At the GGA-PBE level, FeCl2 (space group P42/mnm) (-2.4% biaxial strain in the (001) plane) (remark: not the ground state) shows a spin polarization near the Fermi level of -100 %, a largest atomic spin magnetic moment of 3.490 Bohr magnetons and a ⟨σ_∥⟩ (tension positive) of -1.560 GPa. In experiments on unstrained FeCl2 (rhombohedral, R-3m), the ordered moment is 4.5 μB (for Fe, neutron diffraction).
According to vdW-DF-C09, a 2D form of GeSSe (remark: doubtful: it includes the strain energy of another functional's geometry) has an E_form of -0.18 eV/atom.
At the GGA-PBE level, Al3As2Sb (space group P3m1) (-4.5% biaxial strain in the (11-20) plane, other dimensions held) shows an avg. NN distance r_NN of 2.434 Å, a shortest Al–X distance (X in the first shell) of 2.402 Å and a largest Al–ligand distance in the first coordination shell of 2.586 Å.
At the rev-vdW-DF2 level, tetragonal BiOBr (under uniaxial strain of +0.75% in the [100] direction) (remark: without LO-TO splitting) shows a highest Γ-point phonon frequency of 448 cm-1.
According to PBE+D3(BJ), a 2D form of Ga4N3Cl3 (uniaxial strain ε_xx = +2%, x ∥ shortest lattice vector) has a computed bandgap of 2.29 eV.
According to DFT-LDA, Ni3B (space group Pnma) (under uniaxial strain of -1.2% in the [010] direction) has an electronic DOS in a window of about ±0.4 eV centered on the Fermi energy of 0.886 states/eV per atom.
At the GGA-PBE level, CsCeO2 (space group P4/mmm) (under uniaxial strain of +1% in the [001] direction) shows an atomic volume of 24.0 Å3/atom.
According to MACE-MPA-0 (machine-learned potential), Y2ScTiO6 (space group I4/m) has an E_form of -3.39 eV/atom.
At the GGA-PBEsol level, ZrS2 (space group Fm-3m) shows a minimum optical phonon frequency ω_min at the Γ point (imaginary modes negative) of 154.7 cm-1.
At the LAK level, ordered Hg3P0.5As1.5 (space group R-3m) shows a DOS at the Fermi level of 0.393 states/eV per atom.
According to r²SCANh+D4, Cu2InGaO4 (space group C2/m) (under uniaxial strain of +2% in the [001] direction) has a computed smallest valence-to-conduction band gap at the same k-point of 1.847 eV.
According to GGA-PBEsol, Zn2SeS (space group P3m1) (+2% uniaxial strain along [11-20]) has a mean strain normal to the load axis of -0.594 %.